Computed values

Formula & Case & Functional & Remark & Result \\
\hline
Ru(0001) with a (2×2) O adlayer at quarter-monolayer coverage in hcp hollows & band of the C-H stretch of CH2 bonded to C and Ru (the lower in wavenumber of 2 such; one mode per cell) at the reacting site after the step Pt(MeCp)Me3 → C9H15Pt* + H* (Pt(MeCp)Me3 dissociates at a C-H bond of the ring's methyl), cell area 1.0 nm² & rev-vdW-DF2 & such values missed their lab check in r2SCAN+rVV10; the product may have lower forms & harmonic frequency ω 2893 1/cm \\
initially bare Si(100), with buckled dimers (p(2×2)), then modified (added F: 16.9 per nm²) & recoil ejection of F from the surface, kick along the outward normal to the F atom, which has 1 F-Si bond to the surface and is outermost, 1.18 nm² cell at 0 K & RPBE on r²SCAN geometries & the same calculation in r2SCAN missed its lab check on differences between elements' cohesive energies & single-point removal energy of neutral F with no geometry optimization 6.21 eV \\
Si dangling bond with two N and one O back bonds near the Si(001)/Si4O5N2 interface & 1.9 Å into the amorphous Si4O5N2 from interface 1, total charge 0, reaction: Si-Cl + H2O → Si-OH + HCl & HISS + transition-state theory with a kT/h prefactor & one path at one site in one model; more than one step, with one saddle converged; not checked against measurements & log10 k_f (k_f in s⁻¹, ZPE-corrected) at 125 °C -10.6; log10 k_f (k_f in s⁻¹, ZPE-corrected) at 400 °C -0.7; base-10 logarithm of the reverse rate constant (s⁻¹) including zero-point energy at 125 °C -16.9; base-10 logarithm of the reverse rate constant (s⁻¹) including zero-point energy at 400 °C -4.5 \\
amorphous In-Ga-Zn oxide (In:Ga:Zn = 1:2:1) & Ga atom (bonded to 5 O; 3.49 Å from the defect) at interstitial H (charge +1; as a hydroxyl; nearest metals Zn at 2.4 Å, Ga at 2.5 Å, In at 2.7 Å, Zn at 2.8 Å and Zn at 2.9 Å) & DFT (r2SCAN) & not checked against measurements; a learned potential made the glass; without the cell's charged background, about 0.2 eV higher per unit of positive charge; with the core hole its sign may differ & Ga 1s binding energy shift without final-state effects, relative to the Ga average in the defect-free film 0.11 eV; defect-induced initial-state shift in the Ga 1s binding energy of the same atom 0.13 eV \\
gaseous GaMe2(PH3) & name: dimethyl(phosphine)gallium & ωB97M-V//ωB97X-D3(BJ) & - & change in anion energy upon optimization from the neutral structure to loosely bound fragments -0.51 eV \\
amorphous GaZnO_x (Ga/Zn = 1/5) & O atom (neighbours Ga at 1.82 Å (which has 4 O), Zn at 1.97 Å (4 O), Zn at 2.04 Å (4 O), Zn at 2.07 Å (4 O)), pristine, quenched model 5 & HSE06 ΔSCF on r²SCAN geometries & not checked against measurements; a learned potential made the glass & O 1s core-level shift (CLS) from the mean O binding energy in the pristine film 0.43 eV \\
amorphous SiO2 surface with a coverage of 4.1 OH/nm² & etch step (*O)SiF3 + CHF3(g) → *OCHF2 + SiF4(g) (CHF3 breaking the last Si-O back bond; once the site has reacted with 2 HF), at the silicon atom originally bound to fluorine at 1.56, 1.57 and 1.57 Å and to oxygen at 1.60 Å, with the 1.60 Å bond being cleaved, 1.45 nm² slab model & r²SCAN+rVV10 & one patch of a glass that a learned potential made; one site of one small amorphous model; the saddle may be that of another motion; the surface is metastable, as it has a lower form & transition-state shift in the cell's outward dipole moment, referenced to the surface before the step -0.28 e Å \\
AlN(0001) with a 3:4 F:top-layer Al ratio, after substitution of 4.0 N nm⁻² by 3 F apiece & 1.00 nm² surface cell & rev-vdW-DF2//r²SCAN+rVV10 & a rebuilt layer, which a real surface needn't reach; the polar slab has an unscreened field & ΔV_vac relative to the unmodified surface, referenced to the bulk-like potential in the slab interior 0.35 eV \\
amorphous oxide with a metal composition of In:Ga:Zn = 1:4:1 & O atom (bonded to 3 Ga; 3.78 Å from the defect) at interstitial H (charge +1; as a hydroxyl; nearest metals Ga at 2.3 Å, Zn at 2.4 Å, Zn at 2.4 Å, Ga at 2.7 Å and Ga at 3.0 Å) & DFT (r2SCAN) & such values missed their lab check; a learned potential made the glass & C_Q (e²qQ/h) of ¹⁷O 6.15 MHz; electric-field-gradient (EFG) asymmetry η 0.44 \\
amorphous InGaO_x (In/Ga = 1/1) & O atom (bonded to 3 In and 1 Ga at 1.89 to 2.37 Å), pristine, quenched model 8 & DFT (r2SCAN) & such values missed their lab check; a learned potential made the glass & C_Q (e²qQ/h) of ¹⁷O -2.30 MHz; electric-field-gradient (EFG) asymmetry η 0.38 \\
otherwise clean germanium (001)-(2×1) surface & reaction PH* → P* + H* (decomposition of an adsorbed fragment; the group's H moves to a surface Ge atom that is two bonds from its site) bridging the two atoms of one dimer (Ge and Ge), 2.56 nm² surface cell & r²SCAN+rVV10 & this method missed its lab check on barriers; other bonds change too; the surface rearranged as it relaxed & activation energy barrier (E_a) 1.24 eV; barrier for the reverse reaction 0.61 eV \\
amorphous oxide with a metal composition of In:Ga:Zn = 3:1:1 & O atom (bonded to 1 In and 3 Zn; 2.77 Å from the defect) at an O vacancy with one H 2.1 Å away (charge -1; as H on metal; the missing O was bonded to 1 In and 3 Zn; the metals nearest to the vacant site are Zn at 1.6 Å, Zn at 1.9 Å, In at 2.0 Å, Zn at 2.7 Å and Zn at 3.3 Å) & HSE06 on r²SCAN geometries & such values missed their lab check; a learned potential made the glass; it may ionize in a larger cell; metals trap two of the electrons, and in HSE06 such forms are almost never as stable as charge +1 & C_Q (e²qQ/h) of ¹⁷O 2.76 MHz \\
hydroxylated m-ZrO2(-111) slab carrying 4.5 bridging OH groups per square nanometre & reaction O-H* + Ta(NMe2)5 → O-Ta(NMe2)4* + HNMe2 (first ligand exchange), 1.33 nm² supercell & HSE06-D3(BJ)//r²SCAN+rVV10 & r2SCAN+rVV10 missed its lab check on barriers & activation energy E_a measured from the adsorbed state 0.23 eV; saddle-point energy relative to the reactant asymptote -1.55 eV; activation barrier for the reverse reaction, starting from the adsorbed products 1.09 eV \\
dissociation of adsorbed Si2H6 into adsorbed SiH3SiH2 and adsorbed H on Ni-terminated δ-Ni2Si(100), axes ordered b < a < c, at a PF3 precoverage of 2.9 nm⁻² & surface cell area 1.05 nm² & harmonic transition-state theory on rev-vdW-DF2 & this method missed its lab check on clean surfaces' barriers; the layer rearranges into a higher form than its reference, and a lower one may exist; it may split as it lands & log10 of the forward rate constant in s⁻¹ at 200 °C 13.0; log10 of the forward rate constant in s⁻¹ at 300 °C 13.1; log10 of the forward rate constant in s⁻¹ at 400 °C 13.1 \\
H adatom on Rh(211) precovered with 7.5 C atoms per nm² & surface cell area 1.07 nm² & rev-vdW-DF2 & the surface itself rearranges; the search may have missed a lower arrangement of the layer; may include a further rebuilding of the surface & sum of net atomic Bader charges over the adsorbate -0.20 e; ΔΦ_ads 0.04 eV; largest harmonic frequency of the adsorbed species 1155 1/cm \\
a free-standing (010) film of 6 cation layers cut from polar orthorhombic (Pca21) Hf0.5Zr0.5O2 & polar axis c, Hf and Zr in alternate planes, 2×1 cell, bare, doped with 2 Y for Hf and 1 O vacancy per 53 Å² cell, dopants in the second cation layer & r²SCAN+rVV10 & not checked against measurements; includes a move of the O vacancy to the surface & dopant-induced mean bond-vector change of cation layer 1 (layers counted from the face near the dopants) 0.61 Å; dopant-induced mean bond-vector change of cation layer 2 (layers counted from the face near the dopants) 0.73 Å; dopant-induced mean bond-vector change of cation layer 3 (layers counted from the face near the dopants) 0.50 Å; dopant-induced mean bond-vector change of cation layer 4 (layers counted from the face near the dopants) 0.23 Å; dopant-induced mean bond-vector change of cation layer 5 (layers counted from the face near the dopants) 0.07 Å; dopant-induced mean bond-vector change of cation layer 6 (layers counted from the face near the dopants) 0.02 Å \\